First-principles data

gas-phase oxidative addition of SiHCl3 to Ni(CO)3 to form NiH(SiCl3)(CO)3 by collision-limit rate theory on r2SCAN-D4//ωB97X-D3(BJ) (remark: the same calculation in ωB97M-V missed its lab check on rates; no saddle was found, and the real rate may be far lower; may be far slower at low pressure; the bond is only partly broken in the product) -> log10 of an upper bound on the high-pressure-limit rate coefficient in cm³ molecule⁻¹ s⁻¹ at 100 °C -9.9, log10 of an upper bound on the high-pressure-limit rate coefficient in cm³ molecule⁻¹ s⁻¹ at 200 °C -10.6, log10 of an upper bound on the high-pressure-limit rate coefficient in cm³ molecule⁻¹ s⁻¹ at 300 °C -11.3, log10 of an upper bound on the high-pressure-limit rate coefficient in cm³ molecule⁻¹ s⁻¹ at 400 °C -11.7
gas-phase proton-transfer reaction HfF4 + H2O2 → Hf(OOH)F3 + HF by collision-limit rate theory on r2SCAN-D4//ωB97X-D3(BJ) (remark: the same calculation in ωB97M-V missed its lab check on rates; no saddle was found, and the real rate may be far lower) -> log10 of an upper bound on the high-pressure-limit rate coefficient in cm³ molecule⁻¹ s⁻¹ at 100 °C -13.3, log10 of an upper bound on the high-pressure-limit rate coefficient in cm³ molecule⁻¹ s⁻¹ at 200 °C -12.4, log10 of an upper bound on the high-pressure-limit rate coefficient in cm³ molecule⁻¹ s⁻¹ at 300 °C -11.9, log10 of an upper bound on the high-pressure-limit rate coefficient in cm³ molecule⁻¹ s⁻¹ at 400 °C -11.5
Ta(CH3)Cl4 + Al(CH3)3 → Ta(CH3)2Cl3 + Al(CH3)2Cl (gas-phase ligand exchange) by collision-limit rate theory on r2SCAN-D4//ωB97X-D3(BJ) (remark: not checked against measurements; no saddle was found, and the real rate may be far lower) -> log10 of an upper bound on the high-pressure-limit rate coefficient in cm³ molecule⁻¹ s⁻¹ at 100 °C -9.5, log10 of an upper bound on the high-pressure-limit rate coefficient in cm³ molecule⁻¹ s⁻¹ at 200 °C -9.5, log10 of an upper bound on the high-pressure-limit rate coefficient in cm³ molecule⁻¹ s⁻¹ at 300 °C -9.5, log10 of an upper bound on the high-pressure-limit rate coefficient in cm³ molecule⁻¹ s⁻¹ at 400 °C -9.4
the gas-phase protolysis Sc(Me-amd)Cp2 + HCOOH → Sc(HCOO)Cp2 + HMe-amd, HMe-amd: N,N'-dimethylacetamidine, Me-amd: N,N'-dimethylacetamidinate by collision theory for hard spheres 5 Å across (remark: not checked against measurements; no saddle was found, and the real rate may be far lower) -> log10 of an upper bound on the high-pressure-limit rate coefficient in cm³ molecule⁻¹ s⁻¹ at 100 °C -9.5, log10 of an upper bound on the high-pressure-limit rate coefficient in cm³ molecule⁻¹ s⁻¹ at 200 °C -9.4, log10 of an upper bound on the high-pressure-limit rate coefficient in cm³ molecule⁻¹ s⁻¹ at 300 °C -9.4, log10 of an upper bound on the high-pressure-limit rate coefficient in cm³ molecule⁻¹ s⁻¹ at 400 °C -9.3
the gas-phase abstraction Al(C2H5)3 + F → Al(C2H4)(C2H5)2 + HF by collision theory for hard spheres 5 Å across (remark: not checked against measurements; no saddle was found, and the real rate may be far lower; one step's saddle wasn't found in DFT; the pair may be trapped as a complex) -> log10 of an upper bound on the high-pressure-limit rate coefficient in cm³ molecule⁻¹ s⁻¹ at 100 °C -9.3, log10 of an upper bound on the high-pressure-limit rate coefficient in cm³ molecule⁻¹ s⁻¹ at 200 °C -9.2, log10 of an upper bound on the high-pressure-limit rate coefficient in cm³ molecule⁻¹ s⁻¹ at 300 °C -9.2, log10 of an upper bound on the high-pressure-limit rate coefficient in cm³ molecule⁻¹ s⁻¹ at 400 °C -9.1
gas-phase proton-transfer reaction Ti(NH2)F3 + NH3 → Ti(NH2)2F2 + HF by collision-limit rate theory on PW6B95-D3(BJ)//ωB97X-D3(BJ) (remark: the same calculation in ωB97M-V missed its lab check on rates; no saddle was found, and the real rate may be far lower) -> log10 of an upper bound on the high-pressure-limit rate coefficient in cm³ molecule⁻¹ s⁻¹ at 100 °C -23.4, log10 of an upper bound on the high-pressure-limit rate coefficient in cm³ molecule⁻¹ s⁻¹ at 200 °C -20.4, log10 of an upper bound on the high-pressure-limit rate coefficient in cm³ molecule⁻¹ s⁻¹ at 300 °C -18.4, log10 of an upper bound on the high-pressure-limit rate coefficient in cm³ molecule⁻¹ s⁻¹ at 400 °C -16.9
HfH3(CH3O) + BH3 → HfH4 + BH2OCH3 (gas-phase ligand exchange) by collision-limit rate theory on CCSD(T)//ωB97X-D3(BJ) (remark: not checked against measurements; no saddle was found, and the real rate may be far lower; the pair may be trapped as a complex) -> log10 of an upper bound on the high-pressure-limit rate coefficient in cm³ molecule⁻¹ s⁻¹ at 100 °C -20.8, log10 of an upper bound on the high-pressure-limit rate coefficient in cm³ molecule⁻¹ s⁻¹ at 200 °C -18.4, log10 of an upper bound on the high-pressure-limit rate coefficient in cm³ molecule⁻¹ s⁻¹ at 300 °C -16.8, log10 of an upper bound on the high-pressure-limit rate coefficient in cm³ molecule⁻¹ s⁻¹ at 400 °C -15.7
gas-phase proton-transfer reaction HfHCl3 + H2 → HfH2Cl2 + HCl by collision-limit rate theory on PBE0-D3(BJ)//ωB97X-D3(BJ) (remark: the same calculation in ωB97M-V missed its lab check on rates; no saddle was found, and the real rate may be far lower) -> log10 of an upper bound on the high-pressure-limit rate coefficient in cm³ molecule⁻¹ s⁻¹ at 100 °C -35.6, log10 of an upper bound on the high-pressure-limit rate coefficient in cm³ molecule⁻¹ s⁻¹ at 200 °C -29.7, log10 of an upper bound on the high-pressure-limit rate coefficient in cm³ molecule⁻¹ s⁻¹ at 300 °C -25.8, log10 of an upper bound on the high-pressure-limit rate coefficient in cm³ molecule⁻¹ s⁻¹ at 400 °C -23.1
MoHCl4 + AlH3 → MoH2Cl3 + AlH2Cl (gas-phase ligand exchange) by collision theory for hard spheres 5 Å across (remark: not checked against measurements; no saddle was found, and the real rate may be far lower; the pair may be trapped as a complex) -> log10 of an upper bound on the high-pressure-limit rate coefficient in cm³ molecule⁻¹ s⁻¹ at 100 °C -9.4, log10 of an upper bound on the high-pressure-limit rate coefficient in cm³ molecule⁻¹ s⁻¹ at 200 °C -9.3, log10 of an upper bound on the high-pressure-limit rate coefficient in cm³ molecule⁻¹ s⁻¹ at 300 °C -9.3, log10 of an upper bound on the high-pressure-limit rate coefficient in cm³ molecule⁻¹ s⁻¹ at 400 °C -9.2
the gas-phase ligand exchange Ti(CH3)Cl3 + AlH(CH3)2 → TiH(CH3)Cl2 + Al(CH3)2Cl by collision-limit rate theory on CCSD(T)//ωB97X-D3(BJ) (remark: not checked against measurements; no saddle was found, and the real rate may be far lower) -> log10 of an upper bound on the high-pressure-limit rate coefficient in cm³ molecule⁻¹ s⁻¹ at 100 °C -11.8, log10 of an upper bound on the high-pressure-limit rate coefficient in cm³ molecule⁻¹ s⁻¹ at 200 °C -11.1, log10 of an upper bound on the high-pressure-limit rate coefficient in cm³ molecule⁻¹ s⁻¹ at 300 °C -10.6, log10 of an upper bound on the high-pressure-limit rate coefficient in cm³ molecule⁻¹ s⁻¹ at 400 °C -10.3